- TaNbO2N2 [C2/m]: r2SCAN meta-GGA electron effective mass m$_{e}$* along the b direction 0.56 m0, conduction-band effective mass at 20° from [101] 2.2 m0, conduction-band effective mass at 16° from [10−1] 5.6 m0
- NaP$_{5}$ [Pnma, orthorhombic]: r2SCAN meta-GGA electron effective mass m$_{e}$* along the b direction 0.45 m0, effective electron mass in the c direction 0.71 m0, electron m* (∥ a) 0.82 m0
- tetragonal zircon BiVO4 [I41/amd]: r2SCAN meta-GGA electron effective mass in the ab plane 5.9 m0, effective electron mass in the c direction 0.56 m0
- Rb4PoS [R-3m]: r2SCAN+rVV10 electron effective mass in the ab plane 0.31 m0, effective electron mass in the c direction 0.30 m0